Task: estimate the scalar-relativistic r²SCAN result for an isolated pair of neutral Ti and Br atoms (lowest electronic state found, spin-unrestricted).
Answer: number of unpaired electrons (nα − nβ) at r = 0.25 Å 1, number of unpaired electrons (nα − nβ) at r = 0.3 Å 1, number of unpaired electrons (nα − nβ) at r = 0.35 Å 1, number of unpaired electrons (nα − nβ) at r = 0.4 Å 1, number of unpaired electrons (nα − nβ) at r = 0.45 Å 1 and number of unpaired electrons (nα − nβ) at r = 0.5 Å 1

Q: What does scalar-relativistic LDA give for a free pair of neutral lanthanum and iridium atoms (for the lowest-energy unrestricted determinant found) (remark: unlike r2SCAN's)?
A: The number of unpaired electrons (nα − nβ) at r = 0.5 Å is 0.00 and the number of unpaired electrons (nα − nβ) at r = 0.6 Å is 2.

Q: What does scalar-relativistic r²SCAN give for a free pair of neutral chromium and barium atoms (for the lowest-energy unrestricted determinant found)?
A: The number of unpaired electrons (nα − nβ) at r = 0.3 Å is 0.00, the number of unpaired electrons (nα − nβ) at r = 0.35 Å is 0.00, the number of unpaired electrons (nα − nβ) at r = 0.45 Å is 0.00, the number of unpaired electrons (nα − nβ) at r = 0.5 Å is 0.00, the number of unpaired electrons (nα − nβ) at r = 0.6 Å is 0.00 and the number of unpaired electrons (nα − nβ) at r = 0.7 Å is 0.00.

Task: estimate the scalar-relativistic PBE0 result for a free pair of neutral bromine and thallium atoms (for the lowest-energy unrestricted determinant found) (remark: unlike r2SCAN's).
Answer: number of unpaired electrons (nα − nβ) at r = 0.45 Å 2, number of unpaired electrons (nα − nβ) at r = 0.5 Å 2 and number of unpaired electrons (nα − nβ) at r = 0.7 Å 0.00

Q: What does scalar-relativistic CCSD(T) give for a free pair of neutral aluminum and scandium atoms (for the lowest-energy unrestricted determinant found) (remark: unlike r2SCAN's)?
A: The number of unpaired electrons (nα − nβ) at r = 1.1 Å is 0.00 and the number of unpaired electrons (nα − nβ) at r = 1.8 Å is 0.00.

Q: What does scalar-relativistic LDA give for a free pair of neutral lithium and hafnium atoms (for the lowest-energy unrestricted determinant found) (remark: unlike r2SCAN's)?
A: The number of unpaired electrons (nα − nβ) at r = 0.4 Å is 1, the number of unpaired electrons (nα − nβ) at r = 0.45 Å is 1 and the number of unpaired electrons (nα − nβ) at r = 1.8 Å is 1.

Task: estimate the scalar-relativistic r²SCAN result for a free pair of neutral chromium and krypton atoms (for the lowest-energy unrestricted determinant found).
Answer: number of unpaired electrons (nα − nβ) at r = 2.2 Å 6, number of unpaired electrons (nα − nβ) at r = 2.4 Å 6, number of unpaired electrons (nα − nβ) at r = 2.6 Å 6, number of unpaired electrons (nα − nβ) at r = 2.8 Å 6 and number of unpaired electrons (nα − nβ) at r = 3 Å 6

Q: What does scalar-relativistic LDA give for a free pair of neutral carbon and barium atoms (for the lowest-energy unrestricted determinant found) (remark: unlike r2SCAN's)?
A: The number of unpaired electrons (nα − nβ) at r = 0.15 Å is 0.00 and the number of unpaired electrons (nα − nβ) at r = 0.2 Å is 0.00.

Task: estimate the scalar-relativistic r²SCAN result for a free pair of neutral indium and tin atoms (for the lowest-energy unrestricted determinant found).
Answer: number of unpaired electrons (nα − nβ) at r = 1.5 Å 1, number of unpaired electrons (nα − nβ) at r = 1.6 Å 1, number of unpaired electrons (nα − nβ) at r = 1.8 Å 1, number of unpaired electrons (nα − nβ) at r = 2 Å 1, number of unpaired electrons (nα − nβ) at r = 2.2 Å 3 and number of unpaired electrons (nα − nβ) at r = 2.4 Å 3

Q: What does scalar-relativistic r²SCAN give for a free pair of neutral potassium and lanthanum atoms (for the lowest-energy unrestricted determinant found)?
A: The number of unpaired electrons (nα − nβ) at r = 0.8 Å is 2, the number of unpaired electrons (nα − nβ) at r = 0.9 Å is 2, the number of unpaired electrons (nα − nβ) at r = 1 Å is 2, the number of unpaired electrons (nα − nβ) at r = 1.1 Å is 4, the number of unpaired electrons (nα − nβ) at r = 1.2 Å is 4 and the number of unpaired electrons (nα − nβ) at r = 1.3 Å is 4.

Q: What does scalar-relativistic r²SCAN give for a free pair of neutral aluminum and chlorine atoms (for the lowest-energy unrestricted determinant found)?
A: The number of unpaired electrons (nα − nβ) at r = 0.9 Å is 0.00, the number of unpaired electrons (nα − nβ) at r = 1 Å is 0.00, the number of unpaired electrons (nα − nβ) at r = 1.1 Å is 0.00, the number of unpaired electrons (nα − nβ) at r = 1.2 Å is 0.00, the number of unpaired electrons (nα − nβ) at r = 1.3 Å is 0.00 and the number of unpaired electrons (nα − nβ) at r = 1.4 Å is 0.00.

Task: estimate the scalar-relativistic LDA result for an isolated pair of neutral Mo and Tc atoms (lowest electronic state found, spin-unrestricted) (remark: unlike r2SCAN's).
Answer: number of unpaired electrons (nα − nβ) at r = 0.3 Å 1 and number of unpaired electrons (nα − nβ) at r = 0.5 Å 1

Task: estimate the scalar-relativistic ωB97M-V result for an isolated Ge⁰–Ge⁰ atom pair (for the lowest-energy unrestricted determinant found) (remark: unlike r2SCAN's).
Answer: number of unpaired electrons (nα − nβ) at r = 0.5 Å 0.00

Q: What does scalar-relativistic Hartree-Fock give for an isolated pair of neutral Mg and Cs atoms (lowest electronic state found, spin-unrestricted) (remark: unlike r2SCAN's)?
A: The number of unpaired electrons (nα − nβ) at r = 1.3 Å is 3, the number of unpaired electrons (nα − nβ) at r = 1.6 Å is 3, the number of unpaired electrons (nα − nβ) at r = 1.8 Å is 3 and the number of unpaired electrons (nα − nβ) at r = 2 Å is 3.

Task: estimate the scalar-relativistic ωB97M-V result for a free pair of neutral lithium and technetium atoms (for the lowest-energy unrestricted determinant found) (remark: unlike r2SCAN's).
Answer: number of unpaired electrons (nα − nβ) at r = 0.1 Å 0.00, number of unpaired electrons (nα − nβ) at r = 0.125 Å 0.00, number of unpaired electrons (nα − nβ) at r = 1.4 Å 2 and number of unpaired electrons (nα − nβ) at r = 1.5 Å 2

Task: estimate the scalar-relativistic r²SCAN result for an isolated pair of neutral Ne and Ba atoms (lowest electronic state found, spin-unrestricted).
Answer: number of unpaired electrons (nα − nβ) at r = 3.25 Å 0.00 and number of unpaired electrons (nα − nβ) at r = 3.5 Å 0.00

Q: What does scalar-relativistic r²SCAN give for a free pair of neutral yttrium and ruthenium atoms (for the lowest-energy unrestricted determinant found)?
A: The number of unpaired electrons (nα − nβ) at r = 0.3 Å is 1, the number of unpaired electrons (nα − nβ) at r = 0.35 Å is 1, the number of unpaired electrons (nα − nβ) at r = 0.45 Å is 3, the number of unpaired electrons (nα − nβ) at r = 0.5 Å is 1, the number of unpaired electrons (nα − nβ) at r = 0.6 Å is 1 and the number of unpaired electrons (nα − nβ) at r = 0.7 Å is 1.

Task: estimate the scalar-relativistic Hartree-Fock result for an isolated pair of neutral Zn and W atoms (lowest electronic state found, spin-unrestricted) (remark: unlike r2SCAN's).
Answer: number of unpaired electrons (nα − nβ) at r = 1.5 Å 6 and number of unpaired electrons (nα − nβ) at r = 1.6 Å 6

Q: What does scalar-relativistic ωB97M-V give for an isolated pair of neutral Li and Mn atoms (lowest electronic state found, spin-unrestricted) (remark: unlike r2SCAN's)?
A: The number of unpaired electrons (nα − nβ) at r = 2.4 Å is 6.

Task: estimate the scalar-relativistic Hartree-Fock result for a free pair of neutral beryllium and cadmium atoms (for the lowest-energy unrestricted determinant found) (remark: unlike r2SCAN's).
Answer: number of unpaired electrons (nα − nβ) at r = 0.7 Å 4

Q: What does scalar-relativistic MP2 give for a free pair of neutral molybdenum and rhodium atoms (for the lowest-energy unrestricted determinant found) (remark: less sure, as one determinant describes the pair poorly; unlike r2SCAN's)?
A: The number of unpaired electrons (nα − nβ) at r = 1.8 Å is 1 and the number of unpaired electrons (nα − nβ) at r = 2 Å is 1.

Task: estimate the scalar-relativistic r²SCAN result for a free pair of neutral arsenic and lead atoms (for the lowest-energy unrestricted determinant found).
Answer: number of unpaired electrons (nα − nβ) at r = 0.9 Å 1, number of unpaired electrons (nα − nβ) at r = 1 Å 1, number of unpaired electrons (nα − nβ) at r = 1.1 Å 1, number of unpaired electrons (nα − nβ) at r = 1.2 Å 1, number of unpaired electrons (nα − nβ) at r = 1.3 Å 1 and number of unpaired electrons (nα − nβ) at r = 1.4 Å 1

Task: estimate the scalar-relativistic PBE0 result for a free pair of neutral niobium and cesium atoms (for the lowest-energy unrestricted determinant found) (remark: unlike r2SCAN's).
Answer: number of unpaired electrons (nα − nβ) at r = 2.2 Å 4

Task: estimate the scalar-relativistic Hartree-Fock result for a free pair of neutral manganese and nickel atoms (for the lowest-energy unrestricted determinant found) (remark: unlike r2SCAN's).
Answer: number of unpaired electrons (nα − nβ) at r = 0.5 Å 5, number of unpaired electrons (nα − nβ) at r = 1.2 Å 5, number of unpaired electrons (nα − nβ) at r = 1.6 Å 7, number of unpaired electrons (nα − nβ) at r = 1.8 Å 7 and number of unpaired electrons (nα − nβ) at r = 2 Å 7

Q: What does scalar-relativistic MP2 give for a free pair of neutral titanium and arsenic atoms (for the lowest-energy unrestricted determinant found) (remark: unlike r2SCAN's)?
A: The number of unpaired electrons (nα − nβ) at r = 1 Å is 1, the number of unpaired electrons (nα − nβ) at r = 1.5 Å is 1 and the number of unpaired electrons (nα − nβ) at r = 1.8 Å is 3.

Task: estimate the scalar-relativistic MP2 result for a free pair of neutral bromine and rhenium atoms (for the lowest-energy unrestricted determinant found) (remark: unlike r2SCAN's).
Answer: number of unpaired electrons (nα − nβ) at r = 1.5 Å 0.00

Task: estimate the scalar-relativistic r²SCAN result for a free pair of neutral magnesium and platinum atoms (for the lowest-energy unrestricted determinant found).
Answer: number of unpaired electrons (nα − nβ) at r = 0.6 Å 2, number of unpaired electrons (nα − nβ) at r = 0.7 Å 2, number of unpaired electrons (nα − nβ) at r = 0.8 Å 2, number of unpaired electrons (nα − nβ) at r = 0.9 Å 2, number of unpaired electrons (nα − nβ) at r = 1 Å 2 and number of unpaired electrons (nα − nβ) at r = 1.1 Å 2

Q: What does scalar-relativistic r²SCAN give for a free pair of neutral phosphorus and lanthanum atoms (for the lowest-energy unrestricted determinant found)?
A: The number of unpaired electrons (nα − nβ) at r = 1.3 Å is 2, the number of unpaired electrons (nα − nβ) at r = 1.4 Å is 2, the number of unpaired electrons (nα − nβ) at r = 1.8 Å is 0.00, the number of unpaired electrons (nα − nβ) at r = 2 Å is 0.00 and the number of unpaired electrons (nα − nβ) at r = 2.2 Å is 0.00.

Q: What does scalar-relativistic CCSD(T) give for a free pair of neutral arsenic and yttrium atoms (for the lowest-energy unrestricted determinant found) (remark: less sure, as one determinant describes the pair poorly; unlike r2SCAN's)?
A: The number of unpaired electrons (nα − nβ) at r = 1.4 Å is 0.00.

Q: What does scalar-relativistic LDA give for a free pair of neutral helium and nickel atoms (for the lowest-energy unrestricted determinant found) (remark: unlike r2SCAN's)?
A: The number of unpaired electrons (nα − nβ) at r = 1.5 Å is 0.00 and the number of unpaired electrons (nα − nβ) at r = 1.6 Å is 0.00.

Task: estimate the scalar-relativistic LDA result for a free pair of neutral sodium and yttrium atoms (for the lowest-energy unrestricted determinant found) (remark: unlike r2SCAN's).
Answer: number of unpaired electrons (nα − nβ) at r = 0.6 Å 0.00, number of unpaired electrons (nα − nβ) at r = 1 Å 2, number of unpaired electrons (nα − nβ) at r = 1.1 Å 2, number of unpaired electrons (nα − nβ) at r = 1.2 Å 2, number of unpaired electrons (nα − nβ) at r = 1.3 Å 2 and number of unpaired electrons (nα − nβ) at r = 3 Å 2

Task: estimate the scalar-relativistic r²SCAN result for a free pair of neutral oxygen and iodine atoms (for the lowest-energy unrestricted determinant found).
Answer: number of unpaired electrons (nα − nβ) at r = 1.1 Å 1, number of unpaired electrons (nα − nβ) at r = 1.2 Å 1, number of unpaired electrons (nα − nβ) at r = 1.3 Å 1, number of unpaired electrons (nα − nβ) at r = 1.4 Å 1, number of unpaired electrons (nα − nβ) at r = 1.5 Å 1 and number of unpaired electrons (nα − nβ) at r = 1.6 Å 1